With r2SCAN+rVV10, we obtain for cubic Ca3PCl3 a shear modulus of 30.9 GPa, a Young's modulus of 75.7 GPa, a Poisson ratio of 0.22, a density of 2.37 g/cm³, a hydrostatic bulk modulus of 45.6 GPa and a universal anisotropy index of 0.67.

With r2SCAN+rVV10, we obtain for BiInCa (Cmcm) an interband ε2 (3 eV) of 20 and an interband ε2 (5 eV) of 6.1.

Calculations on NiSrSi3 (I4mm) with DFT-r2SCAN yield a quadrupole coupling size (Ni) of 6.62 MHz and a highest NQR line (Ni) of 3.31 MHz.

Calculations on Sc2MgZr3 (Cmcm) with DFT-r2SCAN yield a log moment slope with log volume of 0.33 and a hydrostatic bulk modulus of 67.3 GPa.

Calculations on HfPtNiO6 (P42nm) with r2SCAN+U yield an energy above hull of 128 meV/atom, a density of 8.68 g/cm³ and a formation energy with spin-orbit coupling of -1.707 eV/atom.

With r2SCAN+rVV10, we obtain for CrTlGeTe3 (P21/m) a nearest neighbours (Ge–Te) of 2.67 Å, a nearest neighbours (Cr–Te) of 2.72 Å and a nearest neighbours (Tl–Ge) of 3.32 Å.

Calculations on Mn3Na2I2Cl6 (R-3m) with r2SCAN+U+rVV10 yield an energy of formation of -1.54 eV per atom.

With DFT-r2SCAN, we obtain for Ga9Hf2Mg (P4/mmm) a states at Fermi level with spin-orbit coupling of 0.39 per eV per atom.

Calculations on CsCl2N2O6 (P-1) with DFT-r2SCAN yield a states at the Fermi level of 0.50 per eV per atom.

With r2SCAN+U+rVV10, we obtain for nickel(II) hexafluoroantimonate (P-1) an elastic constant (C24) of 1.5 GPa, an elastic constant (C25) of -0.8 GPa, an elastic constant (C26) of 0.5 GPa, an elastic constant (C34) of -0.2 GPa, an elastic constant (C35) of -2.4 GPa and an elastic constant (C36) of 1.3 GPa.

Calculations on NiCoTiGe (I-4m2) with DFT-r2SCAN yield a mean interband ε2 from 800 to 2500 nm of 22.

With r2SCAN+rVV10, we obtain for C3H9Cl3N2Si (P21/c) a nearest neighbours (H–C) of 1.09 Å, a nearest neighbours (N–N) of 1.43 Å, a nearest neighbours (N–Si) of 1.67 Å and a nearest neighbours (Si–Cl) of 2.04 Å.

Calculations on PuAgRbS3 (Cmcm) with DFT-HSE06 yield a calculated least direct gap of 1.55 eV.

With DFT-r2SCAN, we obtain for Cu2Ni15Ca2 (R-3m) an electrons per atom (filled shells, Ni 3d) of 8.9, a band centre from the Fermi level (filled shells, Ni 3d) of -2.08 eV, an electrons per atom (filled shells, Cu 3d) of 9.8 and a band centre from the Fermi level (filled shells, Cu 3d) of -2.92 eV.

Calculations on Ti3Te (I-4) with DFT-r2SCAN yield a mean Bader charge (Ti) of 0.59 e and a mean Bader charge (Te) of -1.77 e.

With r2SCAN shifted to the HSE06 gap, we obtain for RhRb2O4 (C2/m) a refractive index at long wavelengths of 1.95, an electronic permittivity of 3.80, a refractive index at 589 nm of 2.14, a birefringence at long wavelengths of 0.067, a birefringence at 589 nm of 0.150 and an onset of direct absorption at 1 per μm of 1.67 eV.